{"formula": "zinc-blende lithium iodide", "xc": "r2SCAN+rVV10", "relative energy of the rock-salt structure [meV/atom]": -2}